DFT results

When Bi_Ru in ruthenia [Pa3̄] (1 out of 8) is calculated with WC, the density of states within about 0.4 eV of the Fermi energy is 0.587 states/eV per atom. When KTlSe₃ [Cmc2₁] is calculated with WC (remark: doubtful: it includes the strain energy of another functional's geometry), the formation energy is -0.54 eV/atom. We ran HSE12s on Sn_Ga in Sr₂RhGa [R3m] (1 out of 7) and found that its density of states within about 0.4 eV of the Fermi energy is 0.657 states/eV per atom. We ran r2SCAN meta-GGA on Cd2ZnSSe2 [Cmc21] and found that its formation energy is -0.82 eV/atom. When InBiO₄ [P2/c] is calculated with HSE06 hybrid DFT, the lattice parameter a is 4.913 angstrom, the unit cell dimension b is 5.881 angstrom and the cell length c is 5.372 angstrom. When Pt_Pd× in Sc₄RhPt₂Pd [R3̄m] (32-atom supercell) is calculated with OFR2, the density of states within about 0.4 eV of the Fermi energy is 0.585 states/eV per atom. We ran r2SCAN meta-GGA on a neutral Ta vacancy (site 1 of 2) in HfTa3C4 [Cmmm] (32-atom cell) and found that its average outward relaxation of the first-neighbor shell around the defect is 0.081 angstrom and its largest atomic shift in the host crystal is 0.099 angstrom. We ran DFT-LDA on the (010) surface of AlBN2 [Pc] (11.3 Å film) and found that its electron affinity is 2.39 eV. We ran rMS-RPBEl on MgIn2SiO6 [I4/m] and found that its average electron effective mass is 0.21 m₀. We ran r²SCAN+D3(BJ) on Ti_Te× in Hf₃TiSe₆Te₂ [P2/m] (24-atom supercell) and found that its density of states within about 0.4 eV of the Fermi energy is 0.484 states/eV per atom. We ran GFN1-xTB (tight binding) on GeSiC [P3̄m1] and found that its density of states within about 0.4 eV of the Fermi energy is 0.155 states/eV per atom. When a (100) slab of RbSrCl₂Br [P4/mbm] (11.4 Å slab) is calculated with GGA-PBEsol, the surface energy is 0.23 J m⁻².